DFT-r2SCAN predicts that a neutral Pd vacancy (site 7 of 7) in Pt3Pd13 (Amm2) (32-atom cell, Pt-rich) has an E_f of 1.11 eV.
r2SCAN-L gives Sb_i⁰ in Au5SiSb (P4/mmm) (28 atoms per supercell, pure elements as reference) (remark: doubtful: it includes the strain energy of another functional's geometry) an E_f of 2.85 eV.
DFT-HSE06 gives V_Se⁰ (next to 1 Cd and 3 Mg) in Cd2Mg2Se3Te (Cm) (32 atoms per supercell, pure elements as reference) an E_f of 3.94 eV.
DFT-PBEsol predicts that Ag_Al⁰ (site 3 of 3) in YAg7Al5 intermetallic (C2) (26 atoms per supercell, pure elements as reference) has an E_f of 0.32 eV.
LAK predicts that Pt_i⁰ in Hf2PtAl2 intermetallic (P4/mbm) (40 atoms per supercell, pure elements as reference) (remark: doubtful: it includes the strain energy of another functional's geometry) has an E_f of -0.86 eV.
DFT-r2SCAN predicts that Mg_Zr⁰ in MgZrCu4 intermetallic (F-43m) (24 atoms per supercell, pure elements as reference) has an E_f of 0.10 eV.
DFT-r2SCAN predicts that a neutral Cd vacancy (site 4 of 6) in MgCd3S3Te (Cm) (32-atom cell, from the pure elements) has an E_f of 2.61 eV.
r2SCAN+D4 predicts that Ga_i⁰ in Ga2InPAs2 (P3m1) (36 atoms per supercell, pure elements as reference) (remark: doubtful) has an E_f of 2.69 eV.
DFT-PBEsol predicts that V_Cu⁰ (site 1 of 5) in NiCu15 intermetallic (P-6m2) (48-atom cell, Cu-rich growth conditions) has an E_f of 1.26 eV.
DFT-PBEsol gives Ga_P⁰ (site 2 of 3) in Ga4P3Sb (R3m) (32 atoms per supercell, pure elements as reference) (remark: doubtful) an E_f of 1.83 eV.
DFT (LDA) gives Sn_Si⁰ in SnGe2Si3N8 (R-3m) (28 atoms per supercell, pure elements as reference) (remark: doubtful: it includes the strain energy of another functional's geometry) an E_f of 4.14 eV.
DFT (LDA) gives H_i⁰ in molybdenum nickel boride MoNiB2 (P2_1/m) (32 atoms per supercell, pure elements as reference) (remark: doubtful: it includes the strain energy of another functional's geometry) an E_f of 0.53 eV.